Computed values

| crystal | symmetry | theory | D(E) averaged from about 0.2 eV below to about 0.2 eV above EF [states/eV per atom] |
|---|---|---|---|
| tetragonal LaZn4 | I4/mmm | r2SCAN+D4+SOC | 0.311 |